{"compound": "tetragonal BeCdPo2", "space_group": "I-42d, tetragonal", "method": "r2SCAN+rVV10", "mass density [g/cm3]": 7.32, "decomposition energy (negative if stable) [meV/atom]": 13, "crystal binding energy relative to isolated atoms [eV per atom]": 2.72}
{"compound": "hexagonal LiTaO2", "space_group": "P63/mmc, hexagonal", "method": "HSE06 with spin-orbit coupling", "HSE06 direct–fundamental gap difference including SOC [eV]": 0.00, "HSE06 band gap reduction due to spin-orbit coupling [eV]": 0.24}
{"compound": "monoclinic Li5Ta6Se12", "space_group": "Cm, monoclinic", "method": "r2SCAN meta-GGA", "theoretical band gap Eg [eV]": 0.00}
{"compound": "trigonal Mg3Si4H4Br6", "space_group": "P-3m1, trigonal", "method": "r2SCAN meta-GGA", "B0 [GPa]": 16}
{"compound": "zircon-type thulium vanadate", "method": "the study of doping limits (r2SCAN, against HSE06's band edges)", "EC − EF at the n-type doping limit [eV]": -0.86, "lowest Fermi level attainable by p-type doping, referenced to the VBM [eV]": 1.09}
{"compound": "triclinic MgGe3O7", "space_group": "P-1, triclinic", "method": "HSE06 hybrid DFT", "theoretical minimum direct band gap [eV]": 4.06, "theoretical fundamental gap including spin–orbit effects [eV]": 3.99}
{"compound": "trigonal Ga3AlSbAs3", "space_group": "P3m1, trigonal", "method": "the study of doping limits (r2SCAN+rVV10, against HSE06's band edges)", "lowest Fermi level attainable by p-type doping, referenced to the VBM [eV]": -1.23, "EC − EF at the n-type doping limit [eV]": -0.29}
{"compound": "HfTiNb2C4", "space_group": "Cmmm", "method": "r2SCAN meta-GGA", "V/N [A^3/atom]": 11.3}